| crystal | symmetry | method | remark | ΔEf [eV atom⁻¹] |
|---|---|---|---|---|
| CuAuGe₂ | P3̄m1 | PET-MAD-S 1.6 (machine-learned potential) | - | 0.11 |
| NiRuSi₄ | P4/mmm | DFT (PBEsol) | - | -0.43 |
| Nb₂TaZrN₄ | P4mm | r2SCAN+SOC | doubtful: it includes the strain energy of another functional's geometry | -1.29 |
| Ta₂ZrC₃ | P3̄m1 | PET-OMat-S (machine-learned potential) | - | -0.77 |
| Ca₂NH | R3̄m | PET-OMAD-S (machine-learned potential) | - | -0.89 |
| TaZrCN | P4/mmm | DFT (PBEsol) | - | -1.12 |
| NbMo | Pm-3m | optB88-vdW | - | -0.13 |
| GaBP₂ | P3m1 | MS2 | - | -0.15 |
| ScInN₂ | R3m | DFT (LDA) | - | -1.10 |
| SiSn | P-6m2 | DFT (LDA) | - | 0.12 |
| Zr2HfC | P63/mmc | WC | doubtful: it includes the strain energy of another functional's geometry | -0.50 |
| InBP₂ | P3m1 | DFT (PBE) | - | 0.15 |
| TiHf₃C₄ | Pm3̄m | DFT (r2SCAN) | doubtful: it includes the strain energy of another functional's geometry | -1.09 |
| NbTiC | R3m | DFT (PBEsol) | - | -0.61 |
| AgMo | Pmma | revTPSS | doubtful: it includes the strain energy of another functional's geometry | 0.49 |
| KMgBi | P4/nmm | DFT (PBEsol) | - | -0.50 |